Crystal, Space group, Functional, Mean atoms-in-molecules (AIM) charge on Ta [e], Mean atoms-in-molecules (AIM) charge on Br [e]
Ta3Br7, "Cmce, No. 64", r2SCAN+rVV10, 1.27, -0.54